TlPbMn₂SeBr₅ (Amm2) by r2SCAN+U+rVV10 => calculated lowest direct bandgap 3.05 eV